According to rev-vdW-DF2, the elementary step SiH<sub>2</sub>N(CH<sub>3</sub>)<sub>2</sub>* → SiHN(CH<sub>3</sub>)<sub>2</sub>* + H* at the Ni/Si-terminated (111) surface of NiSi (remark: this method missed its lab check; the surface itself rearranges) has an E<sub>TS</sub> − E<sub>IS</sub>, with the adsorbed reactant as initial state of 0.66 eV.

According to r²SCAN with semicore states, an O atom (bonded to 3 Ga and 1 Zn at 1.85 to 2.43 Å) in low-density a-InGaZnO<sub>4</sub> (ρ = 5.53 g/cm³) (defect-free, quenched sample 7) (remark: such values missed their lab check; a learned potential made the glass) has a ¹⁷O quadrupole coupling C_Q (eQV_zz/h) of 3.21 MHz.

According to r²SCAN-D4//ωB97X-D3(BJ), the gas-phase oxidative addition of SiH<sub>2</sub>Cl<sub>2</sub> to Ni(CO)<sub>3</sub> to form NiH(SiHCl<sub>2</sub>)(CO)<sub>3</sub> (remark: the same calculation in ωB97M-V missed its lab check on transition metals' reaction enthalpies; the bond is only partly broken in the product) has a ΔH of reaction at 298 K of -39.2 kJ/mol.

According to r²SCAN ΔSCF on r²SCAN+rVV10 geometries, a B atom (in BCl2; bonded to 2 Cl, and to Si of the surface) of reacted BCl3 (split into BCl2 (on Si) and Cl (on Si)) on p(2×2) asymmetric-dimer reconstruction of clean Si(100) (coverage 0.85 per nm²) (remark: not checked against measurements; other products may be lower) has an initial-state contribution to the B 1s core-level shift relative to B bonded to 3 Cl in gas-phase BCl<sub>3</sub> of -0.97 eV.

According to a collision-limit estimate on PBE0-D3(BJ), the gas-phase reaction GaCl3(C2H4) → GaCl3 + C2H4 (remark: not checked against measurements) has a log10(k∞,max/s⁻¹) at 200 °C of 11.7 and a log10(k∞,max/s⁻¹) at 300 °C of 12.6.

At the PBE0-D3(BJ)//ωB97X-D3(BJ) level, the dissociation of AlF<sub>2</sub>Cl into AlF<sub>2</sub> and Cl in the gas phase (remark: not checked against measurements) shows a bond dissociation energy at 0 K of 4.84 eV.

At the transition-state theory on r²SCAN+rVV10 level, the reaction MoO2Cl2 → MoO2Cl* + Cl* at a full inhibitor layer of ethanol (bound by EtOH → C2H5O* + H*; 5.1 per nm²), less one molecule per cell, on clean C54-TiSi<sub>2</sub>(001) (1.57 nm² cell, gas at 10 Pa) (remark: not checked against measurements; an unconfirmed saddle; other bonds change too; the inhibitors move aside, over an unknown barrier; the slab has a lower form; with estimated vibrations) shows an E<sub>a</sub>(from adsorbed state, 400 °C) in the Arrhenius rate law of 0.71 eV, a log10 of the frequency factor for reaction of the adsorbed molecule in s⁻¹ at 400 °C of 13.2, a log10(k/s⁻¹) from the adsorbed state at 400 °C of 7.9, a log10 of the rate constant of the reverse reaction in s⁻¹ at 400 °C of 3.3 and a log₁₀ of the forward reaction rate per surface site (s⁻¹) at 400 °C, back reaction ignored of 4.2.

At the r²SCAN+rVV10 level, the reaction N-H* + MoOCl4 → N-MoOCl3* + HCl on AlN(0001) fully covered by NH<sub>2</sub> and NH<sub>3</sub> in a 3:1 ratio, one per top Al site (1.00 nm² cell) (remark: this method missed its lab check on barriers; other bonds change too; the polar slab has an unscreened field) shows a ΔE‡ relative to the separated reactants of -0.09 eV.

According to r²SCAN, the O atom (of those within 4 Å) whose 1s level changes most at an O vacancy holding one H (charge -1; with two electrons trapped on metals) in amorphous In-Ga oxide (In:Ga = 1:2) (remark: such values missed their lab check; a learned potential made the glass; some sites may ionize in a larger cell; most sites are probably less stable than at charge +1) has an average magnitude of C_Q = e²qQ/h for ¹⁷O across 5 sites of 4.66 MHz, a 5-site minimum of the magnitude of C_Q = eQV_zz/h for O-17 of 2.73 MHz, a max abs(C_Q) of ¹⁷O over 5 sites of 6.25 MHz and a 1σ spread in the magnitude of C_Q(¹⁷O) across 5 sites of 1.38 MHz.

At the RPBE on r²SCAN geometries level, vacancy-mediated migration of ruthenium in MoC (P-6m2) (on Mo's site, paired with a vacancy of Mo) (remark: the same calculation in r2SCAN missed its lab check) shows an activation energy of diffusion at a fixed vacancy concentration of 2.95 eV.

At the transition-state theory on HSE06-D3(BJ)//r²SCAN+rVV10 level, the reaction N-H* + Mo(NMe2)4 → N-Mo(NMe2)3* + HNMe2 (Mo(NMe2)4 = tetrakis(dimethylamido)molybdenum) at a full inhibitor layer of acetylacetone (enol) (bound by Hacac + NH2* → C5H7O2* + NH3; 3.4 per nm²) on amorphous Si3N4 with 4.3 NH2 and 4.3 NH per nm² (1.16 nm² cell, gas at 10 Pa) (remark: not checked against measurements; from a constrained structure, not a true saddle; its edge-sharing tetrahedra may be unusually reactive; its electronic state is in doubt; one patch of a glass that a learned potential made; the final products' energy is unknown; the slab has a lower form; with estimated vibrations) shows a lg(r<sub>net</sub> / s⁻¹) per site, competing pathways excluded, T = 150 °C of -86.1, a lg(r<sub>net</sub> / s⁻¹) per site, competing pathways excluded, T = 250 °C of -70.2 and a lg(r<sub>net</sub> / s⁻¹) per site, competing pathways excluded, T = 350 °C of -59.4.

According to ωB97M-V/SMD//B3LYP-D4 with no outer waters, the ligand exchange [Pb(H<sub>2</sub>O)<sub>6</sub>]²⁺ + C<sub>2</sub>H<sub>6</sub>O<sub>7</sub>P<sub>2</sub>²⁻ ⇄ [Pb(C<sub>2</sub>H<sub>6</sub>O<sub>7</sub>P<sub>2</sub>)(H<sub>2</sub>O)<sub>3</sub>]⁰ + 3 H<sub>2</sub>O in aqueous medium (ligand, in any protonation state: 1-hydroxyethane-1,1-diphosphonate) (remark: this method missed its lab check; the method's mean absolute error on like measurements is 8.1 log units) has a log stability constant (log₁₀ K) at 25 °C of 14.1 and a ΔG°_rxn(25 °C) of -80.5 kJ/mol.

According to r²SCAN+rVV10, a surface Ru atom (bonded to 6 Al and 4 Ru, and to C and W of the adsorbate; 0.1 Å above the adsorbate-free surface's top heavy atom; one of 2 alike) beside reacted W(CO)6 (split into C4O4W (on Al and Ru) and 2 × CO (on Ru)) on bare RuAl(110) (coverage 1.00 per nm²) (remark: other products may be lower) has a smallest bond length d(Ru–Al) of 2.57 Å, a maximum Ru–Al bond length of 2.65 Å, a smallest bond length d(Ru–Ru) of 2.91 Å, a length of the longest ruthenium–ruthenium bond of 3.02 Å, a r(Ru_surf–C_ads) of 1.98 Å and a r(Ru_surf–W_ads) of 2.69 Å.

According to ωB97M-V//ωB97X-D3(BJ), the gas-phase dissociation BH2(SiMe3)⁻ → BH2 + SiMe3⁻ (remark: not checked against measurements) has a reaction energy for dissociation at 0 K of 3.50 eV.

At the ωB97M-V/SMD//B3LYP-D4 with no outer waters level, the aqueous equilibrium [MoO2(O2)2]²⁻ + H2O2 ⇌ [MoO(O2)3]²⁻ + H2O (ligand, in any protonation state: peroxide) (remark: not checked against measurements, and ωB97M-V/SMD's mean absolute error on binding constants is 8.1 log units) shows a logarithmic equilibrium constant log K at 25 °C of 1.7 and a ΔG°_rxn(25 °C) of -9.5 kJ/mol.

According to rev-vdW-DF2//PBE0-D3(BJ), the gas-phase reaction Al(dmap)(CH3)2 → Al(dmap)(CH3) + CH3 (dmap: 1-dimethylamino-2-propoxide) (remark: not checked against measurements) has a molar reaction enthalpy at 298 K of 342.5 kJ/mol.

At the PBEsol (partly with r²SCAN force constants) + T-matrix and Boltzmann transport level, hafnium incorporated on the gallium sublattice (HfGa) in GaN (charge +1, no free-carrier scattering, averaged over directions) (remark: the same calculation in r2SCAN missed its lab check on dopants that give free carriers; the defect's scattering is probably a little low; from a small supercell, whose images affect the defect strongly) shows a n<sub>defect</sub> for a 10% reduction in κ<sub>L</sub> at 300 K of 4.9e+18 cm⁻³ and a n<sub>defect</sub> for a 50% reduction in κ<sub>L</sub> at 300 K of 7.6e+19 cm⁻³.

At the HSE06 on r²SCAN geometries level, an amorphous multicomponent oxide with In, Ga and Zn cations in a mole ratio of 1:1:4 (defect-free) (remark: such values missed their lab check, which had only other elements; a learned potential made the glass) shows a ¹¹⁵In ⟨abs(C_Q)⟩ (mean over 4 quenched cells) of 211 MHz, a mean absolute C_Q(¹¹⁵In), min. of 4 quenched samples of 199 MHz, an upper end of the range of mean ¹¹⁵In C_Q magnitudes across 4 quenched samples of 226 MHz and a scatter (1σ) of the mean size of the quadrupole coupling C_Q of ¹¹⁵In (over 4 quenched samples) of 12 MHz.

At the PBEsol ΔSCF on r²SCAN+rVV10 geometries level, an F atom (in C4F6; bonded to C; F-C 1.31 Å; one of 3 alike) of reacted hexafluorobutadiene (turned into C5H3F6 (with CH3 from the slab, on Si)) on α-cristobalite SiO2(101) with 2.4 OSiMe3 and 2.4 OH per nm² (coverage 0.61 per nm²) (remark: its lab check passed, but had no case like this; one of several forms of this termination; other products may be lower) shows a F 1s core-level binding energy (CLBE, from the surface's pre-adsorption vacuum level, aligned to one measured peak) of 693.03 eV.

According to rev-vdW-DF2, dissociation of adsorbed SiH<sub>2</sub>I into adsorbed SiH<sub>2</sub> and an adsorbed I atom on Si-terminated PtSi(011) (axes b < a < c) has a TS Si···I distance (bond cleavage) of 2.94 Å, a ν‡ (magnitude of the imaginary frequency, fixed slab) of 91 1/cm, a Q<sub>ads</sub>^TS (Bader, net) of 0.22 e and a zero-point vibrational energy correction to the forward reaction barrier of -0.02 eV.

According to RPBE on r²SCAN+rVV10 geometries, one Ni atom on free-standing monolayer 1H-MoS<sub>2</sub> with O substituting both S atoms of one column (remark: the same calculation in r2SCAN+rVV10 missed its lab check) has a ΔE<sub>TS</sub> for atom permeation, referenced to the gas-phase atom of 1.63 eV and an energy at the top of the pass-through path measured from the adatom state on the pristine monolayer of 4.28 eV.

According to RPBE//rev-vdW-DF2, surface decomposition of CH<sub>3</sub>CH<sub>2</sub>CH<sub>2</sub>* to CH<sub>3</sub>CH<sub>2</sub>CH* + H* on the Al termination of Al<sub>3</sub>Ta(110) has an E<sub>TS</sub> − E<sub>IS</sub>, with the adsorbed reactant as initial state of 1.81 eV.

At the r²SCAN+rVV10//rev-vdW-DF2 level, CCCHCHCC* dissociation into CHCHCC* and C2* on Mo(321) (remark: not checked against measurements) shows a reaction energy E<sub>rxn</sub>, non-interacting separate adsorbates of -0.54 eV.

At the r²SCAN-D4//ωB97X-D3(BJ) level, gaseous MoCl2(NCMe)2 (name: bis(acetonitrile)dichloromolybdenum) (remark: not checked against measurements; a ground state's spin is unsure; the ion is at best metastable) shows an adiabatic electron affinity of 0.70 eV and a vertical detachment energy (VDE) of the anion of 0.71 eV.

According to rev-vdW-DF2, MoO<sub>2</sub>* → MoO* + O* on Si-terminated tetragonal MoSi<sub>2</sub>(112) with 16.9 preadsorbed Si atoms/nm² (1.24 nm² cell) (remark: this method missed its lab check on clean surfaces' barriers; the layer has a lower arrangement that the search missed; the barrier may be far too high, as the path may not begin at the reactant's lowest pose; the surface itself rearranges; counts from the reactant's rearranged layer; the clean surface was searched harder than the layer; no saddle was found on the path) has a shift in the gas-referenced energy maximum of the proposed path relative to the clean surface of -0.06 eV.

According to r²SCAN, the asymmetric 86° (8 -9 1 5)/(4 -3 -1 -15) grain boundary in hcp Ru has a V<sub>exc</sub> per unit area of 0.33 Å and a nearest-neighbor Ru-Ru distance (shortest) of 2.38 Å.

According to r²SCAN, a Zn atom (bonded to 3 O and 1 H; to 4 O without the defect; 1.68 Å from the defect) at an O vacancy holding one H (charge +1; as H on metal; the missing O was bonded to 1 In and 3 Zn; nearest metals Zn at 1.9 Å, Zn at 1.9 Å, Zn at 2.5 Å, In at 2.7 Å and In at 3.3 Å) in a-In-Zn-O (cation ratio In:Zn = 1:3) (remark: not checked against measurements; a learned potential made the glass; the structure isn't a minimum in HSE06; without the cell's charged background, about 0.2 eV higher per unit of positive charge; with the core hole its sign may differ) has an initial-state Zn 1s core-level shift (CLS) from the mean Zn binding energy in the defect-free film of 0.55 eV and an initial-state zinc 1s core-electron binding energy minus that of the same atom without the defect of 0.61 eV.

At the r²SCAN+rVV10 level, the reaction [S]* + Hf(NMe2)4 → NMe2* + [S]Hf(NMe2)3* (Hf(NMe2)4 = tetrakis(dimethylamido)hafnium) at a full inhibitor layer of benzenethiol (bound by PhSH → C6H5* + S* + ½ H2; 2.0 per nm²) on clean W(110) surface (1.48 nm² cell) (remark: not checked against measurements; an unconfirmed saddle) shows a ΔE‡ relative to the separated reactants of 0.67 eV and an activation barrier relative to the adsorbed state of 1.68 eV.

At the LAK on r²SCAN geometries level, an In atom (with a share of the trapped electrons; neighbours O at 2.18, 2.25 and 2.27 Å; nearest metal Zn at 2.56 Å; 3.16 Å from the defect) at an O vacancy holding one H (charge -1; as H on metal; the missing O was bonded to 2 In and 2 Zn; nearest metals Zn at 1.9 Å, In at 2.1 Å, In at 2.1 Å, Zn at 2.5 Å and In at 3.2 Å) in amorphous In-Ga-Zn oxide (In:Ga:Zn = 5:1:6) (remark: such values missed their lab check, which had only other elements; a learned potential made the glass; it may ionize in a larger cell; metals trap two of the electrons, and in HSE06 such forms are almost never as stable as charge +1) shows a ¹¹⁵In quadrupolar coupling constant C_Q of -348 MHz and a quadrupolar asymmetry of 0.75.

According to GGA-PBEsol, Co (P6<sub>3</sub>/mmc) (under a constant hydrostatic pressure of 8 GPa, in tension along [2-1-10], other stresses relaxed, stress and strain counted from the hydrostatic state) has a true tensile stress at 10% strain of 14.5 GPa.

According to unimolecular rate theory on ωB97M-V//PBE0-D3(BJ), gaseous Hf(N(CH3)2)3Cp (10 Pa in 100 Pa of N2) (remark: this method missed its lab check on main-group rates) has a log k upper limit (base 10, k in s⁻¹) for total one-step unimolecular decomposition at 100 °C of -11.7, a log k upper limit (base 10, k in s⁻¹) for total one-step unimolecular decomposition at 200 °C of -5.3, a log k upper limit (base 10, k in s⁻¹) for total one-step unimolecular decomposition at 300 °C of -1.1, a log k upper limit (base 10, k in s⁻¹) for total one-step unimolecular decomposition at 400 °C of 1.3 and a lower bound on the temperature at which the total one-step unimolecular decomposition rate reaches 0.01 s⁻¹ of 275 °C.

According to DD-PBE0 on HSE06 geometries, a complex of nitrogen incorporated on the arsenic sublattice and an arsenic monovacancy (NAs–VAs) in GaAs (charge 0, spin 1/2, about C1 symmetry, nucleus: Ga with 4 As at 2.45 to 2.46 Å, 4.09 Å from the atom with the most spin) (remark: this charge is never the stable one; the isotropic part lacks core polarization) has an A<sub>iso</sub>(⁶⁹Ga) of 88.1 MHz and a dipolar hyperfine coupling T(⁶⁹Ga) (A∥ = A<sub>iso</sub> + 2T) of 4.77 MHz.